DFT results

r2SCAN meta-GGA gives Re<sub>2</sub>Si<sub>3</sub> [I4/mmm] a computed VBM–CBM gap of 0.00 eV.

r2SCAN meta-GGA predicts that Ta<sub>36</sub>Os<sub>8</sub>C<sub>35</sub> [P-3] (nonmagnetic calculation) has a density of 15.33 g/cm³, a cohesive energy of the solid of 8.39 eV/atom and a DOS(E<sub>F</sub>) of 0.339 per eV per atom.

r2SCAN+rVV10 gives SrAl<sub>2</sub>F<sub>8</sub> [Cmmm] a B<sub>0</sub> of 84 GPa.

r2SCAN+U+rVV10 predicts that VI<sub>2</sub> [Pnnm] has a site magnetic moment (max.) of 2.69 Bohr magnetons, a volume magnetization μ<sub>0M</sub> of 0.37 T and an energy of the lowest non-ferromagnetic order relative to the ferromagnetic state of 4 meV per magnetic atom.

r2SCAN meta-GGA predicts that Mn<sub>2</sub>FeGa(110) [Imm2] has a work function of 4.17 eV.

r2SCAN+rVV10 gives Ti<sub>2</sub>MnNiSi<sub>2</sub> [Pmn2<sub>1</sub>] a modulus of rigidity (G) of 102 GPa and a Young modulus of 252 GPa.

r2SCAN+rVV10 predicts that YPtAuCd(110) [F-43m] has a work function of 3.94 eV.

r2SCAN+rVV10 gives PdGeAs<sub>2</sub> [Cc] a heat of formation of -0.24 eV/atom.

r2SCAN+rVV10 gives AgHg<sub>2</sub>GaTe<sub>4</sub>(001) [I-42m] a surface formation energy of 0.25 J m⁻².

r2SCAN meta-GGA predicts that InTi<sub>3</sub>N<sub>3</sub> [Pmmn] has a density of 5.86 g/cm³, an energy relative to competing phases of 99 meV per atom, a cohesive energy of the solid of 5.97 eV/atom and a DOS(E<sub>F</sub>) of 0.39 per eV per atom.

r2SCAN+U gives La2Cu2O5 [Pnma] a density of 5.53 g/cm³ and an energy relative to competing phases of 47 meV per atom.

r2SCAN+rVV10 predicts that V2MoSe6 [P63/mmc] (remark: the magnetic order is undecided) has a net magnetic moment μ of 0.00 Bohr magnetons per atom.